First-principles data

Crystal; Method; Reaction energy ΔE for the diffusion step [eV]; Migration energy [eV]
O migration along the O-Si⁴⁺-O path in a-SiO2 (model A, site 10, Si-O-Si angles 123° and 134°); PET-MAD (a learned potential); 0.000854; 1.72
arsenic diffusion via Si⁰–Si³⁺–S, with O replaced by S, in Si(110)/SiO2 interface model A (entry 43: d(Si–Si) = 2.37 Å, ∠Si–O–Si = 145°) at a strain of -1.2%; PET-MAD (a learned potential); 0.370; 0.931
Al hopping along Ge(for Si²⁺)-O-Si²⁺ at a Si(001)/SiO2 interface, model B (across 13: Si-O-Si 143°); PET-MAD (a learned potential); 0.911; 1.51
N hopping along O-Si⁴⁺-NH(for O) in amorphous SiO2, model C (around 33: Si-O-Si 126° and 155°); hybrid DFT (HSE06); -1.30; 2.05
S migration along the Si¹⁺–Si¹⁺–O path at the Si(110)/SiO2 interface (model D, entry 17, Si–Si distance 2.40 Å, Si–O–Si angle 128°) under +4.0% strain; HSE06 (CP2K, on a learned potential's structure, mesh: 2); 2.47; 3.90
Se hopping along Si²⁺-O-Si⁴⁺ at a Si(001)/SiO2 interface, model B (across 21: Si-O-Si 150°); PET-MAD (a learned potential); 0.438; 0.888
As hopping along Si⁰-Si²⁺-O at a Si(001)/SiO2 interface, model B (entry 21: Si-Si 2.35 Å, Si-O-Si 142°) at +4.0% strain; PET-MAD (a learned potential); 0.923; 1.24
Pd hopping along Si⁰-Si³⁺-S(for O) at a Si(111)/SiO2 interface, model A (entry 45: Si-Si 2.36 Å, Si-O-Si 141°) with charge -1; PET-MAD (a learned potential); -0.299; 0.0117